{"formula": "Ca8Co", "sg": "Fm-3m", "xc": "hybrid DFT (HSE06)", "remark": "without LO-TO splitting", "highest zone-center phonon frequency [cm-1]": 191}
{"formula": "Sr2CaPBi", "sg": "P4/mmm", "xc": "SOGGA", "remark": "without LO-TO splitting", "highest zone-center phonon frequency [cm-1]": 348}
{"formula": "C2H4O2SSe", "sg": "Pc", "case": "pressure: 3 GPa", "xc": "r2SCAN+D3(BJ)", "remark": "without LO-TO splitting", "highest zone-center phonon frequency [cm-1]": 3228}
{"formula": "InAlSb2", "sg": "R3m", "case": "+2% biaxial strain in the (0001) plane", "xc": "rev-vdW-DF2", "remark": "without LO-TO splitting", "highest zone-center phonon frequency [cm-1]": 292}
{"formula": "Ti3Co4", "sg": "I4/mmm", "xc": "EAM (force field)", "remark": "without LO-TO splitting", "highest zone-center phonon frequency [cm-1]": 288}
{"formula": "LiIrPb2O6", "sg": "R3", "xc": "MACE-MPA-0 (machine-learned potential)", "remark": "doubtful: it relaxed to a cell whose proportions differ from the given one's by over 8%; without LO-TO splitting", "highest zone-center phonon frequency [cm-1]": 544}
{"formula": "BaPb5", "sg": "P6/mmm", "case": "lattice parameters set to BaSn5 values", "xc": "DFT (PBEsol)", "remark": "without LO-TO splitting", "highest zone-center phonon frequency [cm-1]": 121}
{"formula": "Sr3BiO6", "sg": "R-3", "xc": "MACE-MPA-0 (machine-learned potential)", "remark": "without LO-TO splitting", "highest zone-center phonon frequency [cm-1]": 580}
{"formula": "NbPtCo2", "sg": "Amm2", "xc": "PET-OMat-S (machine-learned potential)", "remark": "without LO-TO splitting", "highest zone-center phonon frequency [cm-1]": 246}
{"formula": "Ti5MnRh4", "sg": "P4/mmm", "xc": "PET-OMat-S (machine-learned potential)", "remark": "without LO-TO splitting", "highest zone-center phonon frequency [cm-1]": 327}
{"formula": "sodium gallate", "sg": "P6_3/mmc", "xc": "MACE-MPA-0 (machine-learned potential)", "remark": "without LO-TO splitting", "highest zone-center phonon frequency [cm-1]": 644}
{"formula": "VMo2", "sg": "P-3m1", "xc": "PET-OMat-S (machine-learned potential)", "remark": "without LO-TO splitting", "highest zone-center phonon frequency [cm-1]": 249}
{"formula": "VW3", "sg": "Immm", "xc": "SevenNet-l3i5 (machine-learned potential)", "remark": "without LO-TO splitting", "highest zone-center phonon frequency [cm-1]": 218}
{"formula": "Ca2ZrPdO6", "sg": "Fm-3m", "xc": "DFT (PBEsol)", "remark": "without LO-TO splitting", "highest zone-center phonon frequency [cm-1]": 854}
{"formula": "VNi5As", "sg": "P4/mmm", "xc": "DFT (PBEsol)", "remark": "without LO-TO splitting", "highest zone-center phonon frequency [cm-1]": 302}
{"formula": "ScCuNiGe2", "sg": "I-4m2", "xc": "MACE-MPA-0 (machine-learned potential)", "remark": "without LO-TO splitting", "highest zone-center phonon frequency [cm-1]": 265}